Calculated properties

[PBE0-D3(BJ)/SMD//B3LYP-D4] the aqueous cleavage of the Si-O bond of Si(OH)3-OGe(OH)3 (a cluster model of SiGe's oxide) by water (helped by H3PO4), 3 further explicit waters, etchant at 1 mol/L, an alternative to the lowest path found, associative path (remark: this method missed its lab check): Gibbs energy barrier at 25 °C (largest rise from the reactants or any minimum reached first) = 75.4 kJ/mol
[LC-ωPBE-D3(BJ)/SMD//B3LYP-D4] aqueous cleavage of the Si-O bond of Si(CH3)(OH)2-OSiH3 (a cluster model of a low-k organosilicate) by water (helped by NH4⁺), 1 M etchant, 3 more waters treated explicitly, associative channel, distinct from the lowest-lying path found (remark: this method missed its lab check): Gibbs energy barrier at 25 °C (largest rise from the reactants or any minimum reached first) = 122.3 kJ/mol
[r²SCAN-D4/SMD//B3LYP-D4] Si–O bond cleavage in Si(OH)3-OSi(OH)3 (a cluster model of SiO2) by HF2⁻ in aqueous solution, no further explicit waters, etchant at 1 mol/L, associative path (remark: this method missed its lab check; with so few waters the separated reactants lie too high, so the etchant seems too reactive): Gibbs energy barrier at 25 °C (largest rise from the reactants or any minimum reached first) = 46.0 kJ/mol, log10 of the Eyring rate per bond in s⁻¹ (25 °C, 1 mol/L of etchant) = 4.7
[LC-ωPBE-D3(BJ)/SMD//B3LYP-D4] the aqueous cleavage of the Zr-O bond of Zr(OH)3-OSi(OH)3 (a cluster model of a silicate of Zr) by HCl, 3 further explicit waters, etchant at 1 mol/L, its parts already together, a path on which the metal first binds the new group (remark: this method missed its lab check; the vibrations don't confirm a saddle; the metal has fewer neighbors than in many solids, so may react far more easily than its film; the metal may hold too few waters; ωB97M-V's barriers on metals are below measured ones; forms with a further bridge, which can be much lower, were left out): Gibbs energy barrier at 25 °C (largest rise from the reactants or any minimum reached first) = 67.6 kJ/mol, log10 of the Eyring rate per bond in s⁻¹ (25 °C, 1 mol/L of preassociated etchant) = 0.9
[LC-ωPBE-D3(BJ)/SMD//B3LYP-D4] aqueous cleavage of the Si-O bond of SiF3-OSO2OH (a cluster model of SiO2 in sulfuric acid) by HF, explicit solvation by 3 further H2O, 1 mol dm⁻³ etchant, by an associative mechanism (remark: this method missed its lab check): Gibbs energy barrier at 25 °C (largest rise from the reactants or any minimum reached first) = 20.5 kJ/mol, log10 of the Eyring rate per bond in s⁻¹ (25 °C, 1 mol/L of etchant) = 9.2
[ωB97M-V/SMD//B3LYP-D4] aqueous cleavage of the In-O bond of In(OH)2(H2O)-OGa(OH)2(H2O) (a cluster model of an oxide of In, Ga, Zn or Sn, such as IGZO or ITO) by HF, 3 additional explicit water molecules, 1 M etchant, pathway in which the metal first binds the incoming group (remark: this method missed its lab check; the metal has fewer neighbors than in many solids, so may react far more easily than its film; the metal may hold too few waters; ωB97M-V's barriers on metals are below measured ones; forms with a further bridge, which can be much lower, were left out): Gibbs energy barrier at 25 °C (largest rise from the reactants or any minimum reached first) = 42.0 kJ/mol, log10 of the Eyring rate per bond in s⁻¹ (25 °C, 1 mol/L of etchant) = 5.4
[ωB97M-V/C-PCM//B3LYP-D4] aqueous Si–N bond cleavage in Si(OH)3-N(SiH3)2 (Si3N4 cluster model) by H2O with the assistance of H3PO4, explicit solvation by 3 further H2O, 1 mol dm⁻³ etchant, by an associative mechanism (remark: this method missed its lab check; ωB97M-V's Si-N barriers are far below those from measured etch rates): Gibbs energy barrier at 25 °C (largest rise from the reactants or any minimum reached first) = 74.9 kJ/mol, log10 of the Eyring rate per bond in s⁻¹ (25 °C, 1 mol/L of etchant) = -0.3
[r²SCAN-D4/SMD//B3LYP-D4] cleavage of the Si–O bond by HF in water for the Si(OSiH3)F2-OSiH3 cluster model of SiO2, no further explicit waters, etchant at 1 mol/L, an alternative to the lowest path found, associative path (remark: this method missed its lab check): Gibbs energy barrier at 25 °C (largest rise from the reactants or any minimum reached first) = 99.7 kJ/mol
[ωB97M-V/SMD//B3LYP-D4] Si–O bond cleavage in Si(OH)F2-OSiH3 (a cluster model of SiO2) by OH⁻ in aqueous solution, 1 M etchant, 3 more waters treated explicitly, associative channel, distinct from the lowest-lying path found (remark: this method missed its lab check): Gibbs energy barrier at 25 °C (largest rise from the reactants or any minimum reached first) = 62.2 kJ/mol
[ωB97M-V/C-PCM//B3LYP-D4] the aqueous cleavage of the Si-N bond of Si(NH2)2F-NHSiH3 (a cluster model of silicon nitride) by water, 1 further explicit water, in pure water, associative path (remark: this method missed its lab check; ωB97M-V's Si-N barriers are far below those from measured etch rates): Gibbs energy barrier at 25 °C (largest rise from the reactants or any minimum reached first) = 76.8 kJ/mol, log10 of the Eyring rate per bond in s⁻¹ (25 °C, in pure water) = -0.7
[ωB97M-V/SMD//B3LYP-D4] aqueous cleavage of the Si-O bond of Si(OSi(OH)3)(OH)2-OSi(OH)3 (a cluster model of SiO2) by acid hydrolysis with H3O⁺, explicit solvation by 3 further H2O, 1 mol dm⁻³ etchant, by an associative mechanism (remark: this method missed its lab check; probably too high, as the hydronium must stay beside the bond): Gibbs energy barrier at 25 °C (largest rise from the reactants or any minimum reached first) = 82.8 kJ/mol, log10 of the Eyring rate per bond in s⁻¹ (25 °C, 1 mol/L of etchant) = -1.7, log10 of the second-order Eyring rate constant per bond in L mol⁻¹ s⁻¹ (25 °C, dilute limit) = -1.7
[PBE0-D3(BJ)/SMD//B3LYP-D4] aqueous cleavage of the Ge-F bond of [GeF5-F]²⁻ by acid hydrolysis with H3O⁺, 3 additional explicit water molecules, 1 M etchant, dissociative pathway (remark: this method missed its lab check): Gibbs energy barrier at 25 °C (largest rise from the reactants or any minimum reached first) = 59.8 kJ/mol, log10 of the Eyring rate per bond in s⁻¹ (25 °C, 1 mol/L of etchant) = 2.3
[PBE0-D3(BJ)/SMD//B3LYP-D4] the aqueous cleavage of the Si-C bond of Si(OSiH3)(OH)2-CH3 (a cluster model of a low-k organosilicate) by water, 3 further explicit waters, in pure water, an alternative to the lowest path found, direct path with no adduct (remark: this method missed its lab check): Gibbs energy barrier at 25 °C (largest rise from the reactants or any minimum reached first) = 196.8 kJ/mol
[ωB97M-V/C-PCM//B3LYP-D4] oxidation by aqueous peracetic acid (PAA) of the Ge–Ge bond in germanium modeled as a GeH2(OH)–GeH3 cluster, multistep oxidation in 1 M etchant with 3 extra explicit solvent waters (remark: this method missed its lab check; B3LYP-D4 and ωB97M-V disagree, so the saddle may be misplaced; probably too high, as this functional overestimates saddles with a long O-O bond; ωB97M-V's barriers for Ge and SiGe are far above those from measured etch rates): Gibbs energy barrier at 25 °C (largest rise from the reactants or any minimum reached first) = 115.0 kJ/mol, log10 of the Eyring rate per bond in s⁻¹ (25 °C, 1 mol/L of etchant) = -7.4
[r²SCAN-D4/SMD//B3LYP-D4] Si–O bond cleavage in Si(OH)3-OHf(OH)3 (hafnium silicate cluster model) by OH⁻ in aqueous solution, explicit solvation by 3 further H2O, 1 mol dm⁻³ etchant, by an associative mechanism (remark: this method missed its lab check; the metal has fewer neighbors than in many solids, so may react far more easily than its film; the metal may hold too few waters; forms with a further bridge, which can be much lower, were left out): Gibbs energy barrier at 25 °C (largest rise from the reactants or any minimum reached first) = 82.0 kJ/mol, log10 of the Eyring rate per bond in s⁻¹ (25 °C, 1 mol/L of etchant) = -1.6
[ωB97M-V/SMD//B3LYP-D4] Si–Sn bond cleavage in SiF3-SnH3 (a cluster model of SiGeSn) by HF2⁻ in aqueous solution, explicit solvation by 3 further H2O, 1 mol dm⁻³ etchant, by an associative mechanism (remark: this method missed its lab check; rough, as its top isn't a saddle): Gibbs energy barrier at 25 °C (largest rise from the reactants or any minimum reached first) = 24.8 kJ/mol, log10 of the Eyring rate per bond in s⁻¹ (25 °C, 1 mol/L of etchant) = 8.4, log10 of the second-order Eyring rate constant per bond in L mol⁻¹ s⁻¹ (25 °C, dilute limit) = 8.4